Simulation summary

1. Ag₃AsSe₄ (Pmn2₁): DFT-HSE06 calculated band gap 0.92 eV